Calculated properties

amorphous InGaZnO4 (a-InGaZnO4), O atom (bonded to 2 In and 1 Ga; 2.85 Å from the defect) at interstitial H (charge -1; as H on metal; nearest metals In at 1.9 Å, In at 2.2 Å, Ga at 2.6 Å, Ga at 2.6 Å and Zn at 2.8 Å) / r²SCAN (remark: such values missed their lab check; a learned potential made the glass; usually not the lowest form at this charge) / quadrupole coupling C_Q of ¹⁷O 5.00 MHz / field-gradient asymmetry η 0.18